{"formula": "ScInAl2O6", "sg": "P-3m1", "xc": "LAK", "hole conductivity effective mass (directional harmonic mean) [m_e]": 1.619}
{"formula": "HfSnO4", "sg": "I4_1md", "case": "at 15 GPa", "xc": "PBE", "hole conductivity effective mass (directional harmonic mean) [m_e]": 1.828}
{"formula": "GeSSe", "sg": "Pc", "xc": "LDA", "hole conductivity effective mass (directional harmonic mean) [m_e]": 0.380, "relative energy vs. I212121 ordering [meV/atom]": 2.980}
{"formula": "MgZnSeTe", "sg": "Pmm2", "case": "+1% biaxial strain in the (001) plane", "xc": "WC", "hole conductivity effective mass (directional harmonic mean) [m_e]": 0.318, "E_strained − E_unstrained [meV/atom]": 0.871, "average in-plane stress (σxx + σyy)/2 (tensile > 0) [GPa]": 0.470}
{"formula": "Mg2GeSiO6", "sg": "R3", "case": "-0.5% biaxial strain in the (0001) plane", "xc": "r²SCAN", "hole conductivity effective mass (directional harmonic mean) [m_e]": 2.056}
{"formula": "ordered Sn0.5Si0.5O2", "sg": "P-42_1m", "xc": "optB88-vdW", "hole conductivity effective mass (directional harmonic mean) [m_e]": 1.622}
{"formula": "ordered Sn0.75Ge0.25O", "sg": "Cm", "case": "at 4 GPa", "xc": "GLLB-SC", "hole conductivity effective mass (directional harmonic mean) [m_e]": 1.041}
{"formula": "Mg6CdZnSe8", "sg": "C2/m", "xc": "PBE", "remark": "doubtful", "hole conductivity effective mass (directional harmonic mean) [m_e]": 0.661}